1. amorphous SiO2 with 4.1 OH per nm², MoF6 adsorbed on a full inhibitor layer of butylphosphonic acid (bound by BuPO3H2 + OH* → PC4H10O3* + H2O; 3.4 per nm²), less one molecule per cell,, 1.45 nm² cell: transition-state theory on HSE06-D3(BJ)//r²SCAN+rVV10 (remark: not checked against measurements; one patch of a glass that a learned potential made; the slab has a lower form; with estimated vibrations) Arrhenius activation energy of molecular desorption at 400 °C 0.90 eV, log10 of the molecular desorption rate constant in s⁻¹ at 250 °C 9.3, log10 of the molecular desorption rate constant in s⁻¹ at 400 °C 11.3, log10 of the molecular desorption rate constant in s⁻¹ at 550 °C 12.5